[DFT (r2SCAN)] Pt3Zn2Al (P-3m1): 400–700 nm absorption cross section per volume of a sphere in water in the small-particle limit = 28 μm²/μm³, 700–1350 nm absorption cross section per volume of a sphere in water in the small-particle limit = 3.8 μm²/μm³